Pb5Bi2OSe [P4/mmm]
functional: SG4
bulk modulus: 52 GPa

orthorhombic ScGeTe4 [Cmc21], at 1.5 GPa
functional: r2SCAN+rVV10
lattice constant a: 3.911 Å
lattice constant b: 15.63 Å
lattice constant c: 11.13 Å
density: 6.127 g/cm³
mean distance to the nearest neighbour: 2.733 Å
shortest distance from Sc to its first shell of neighbours: 2.933 Å

AlB2-type HfB2 [P6/mmm]
functional: LDA
density of states within about 0.2 eV of the Fermi level: 0.102 states/eV per atom

Pb3Ge2O7 [R-3c], on the lattice of Pb3Si2O7
functional: PBEsol
mean distance to the nearest neighbour: 1.892 Å
mean distance from the Ge site to its 4 nearest neighbours: 1.762 Å